Simulation summary

* TaFeCo4 (F-43m), neutral Ta vacancy, 24-atom cell: DFT (PBEsol) electronic DOS in a window of about ±0.4 eV centered on the Fermi energy 1.213 states/eV per atom, spin polarization near the Fermi level -53.66 %, net spin magnetisation per cell 30.45 μ_B, max. atomic spin moment ms 2.773 μ_B
* orthorhombic MgYCu (Pbcm): AM05 electronic DOS in a window of about ±0.4 eV centered on the Fermi energy 0.714 states/eV per atom
* La3Pt2 (R-3): r²SCAN+SOC electronic DOS in a window of about ±0.4 eV centered on the Fermi energy 0.894 states/eV per atom
* ScFe4Ga (F-43m): HISS electronic DOS in a window of about ±0.4 eV centered on the Fermi energy 0.273 states/eV per atom, spin polarization near the Fermi level -13.08 %, max. atomic spin moment ms 3.037 μ_B
* tetragonal Mg₁₂AuIn₃ (P4/mmm), V_Mg[0] defect (site 2 of 5), supercell of 32 atoms: HSE06 hybrid DFT (remark: doubtful) electronic DOS in a window of about ±0.4 eV centered on the Fermi energy 0.383 states/eV per atom
* 9R-barium ruthenate, Sb_Ru defect (site 1 of 2), 1 in every 6 substituted: DFT (PBEsol) electronic DOS in a window of about ±0.4 eV centered on the Fermi energy 0.519 states/eV per atom
* ScZrPd4Ga2 (P-6m2): mBEEF electronic DOS in a window of about ±0.4 eV centered on the Fermi energy 0.538 states/eV per atom
* CrRu2Co (P4/mmm): r²SCAN+rVV10 (remark: doubtful) electronic DOS in a window of about ±0.4 eV centered on the Fermi energy 0.974 states/eV per atom, spin polarization near the Fermi level -18.96 %, max. atomic spin moment ms 2.584 μ_B
* Pt2CuGa (I4/mmm), neutral Cu-on-Pt antisite, 32-atom cell: DFT (PBEsol) electronic DOS in a window of about ±0.4 eV centered on the Fermi energy 0.261 states/eV per atom
* MgMnIn4Se8 (R3m): DFT-LDA (remark: not the ground state) electronic DOS in a window of about ±0.4 eV centered on the Fermi energy 0.140 states/eV per atom, spin polarization near the Fermi level 70.99 %, max. atomic spin moment ms 4.577 μ_B
* cubic TiCr₂ (Fd3̄m), Rh_Ti defect, 1 in every 8 substituted: optB88-vdW electronic DOS in a window of about ±0.4 eV centered on the Fermi energy 0.901 states/eV per atom
* trigonal La₃PdAl₃Si₂ (P31m), Sn_Si defect, 1 in every 12 substituted: r²SCAN+SOC electronic DOS in a window of about ±0.4 eV centered on the Fermi energy 0.457 states/eV per atom
* hexagonal hafnium diboride, Zr_Hf defect, 1 in every 8 substituted: DFT (PBEsol) electronic DOS in a window of about ±0.4 eV centered on the Fermi energy 0.098 states/eV per atom
* La2Pd4ZnAl3 (C222): r2SCAN meta-GGA electronic DOS in a window of about ±0.4 eV centered on the Fermi energy 0.649 states/eV per atom
* hexagonal Ba₃CrN₃ (P6₃/m), O_N defect, 1 in every 12 substituted: MS1 electronic DOS in a window of about ±0.4 eV centered on the Fermi energy 0.148 states/eV per atom, spin polarization near the Fermi level -5.47 %, net spin magnetisation per cell 1.336 μ_B, max. atomic spin moment ms 0.844 μ_B
* triclinic Zr₂Ti₃CrN₆ (P1̄): r2SCAN meta-GGA electronic DOS in a window of about ±0.4 eV centered on the Fermi energy 0.383 states/eV per atom, spin polarization near the Fermi level -10.94 %, max. atomic spin moment ms 2.316 μ_B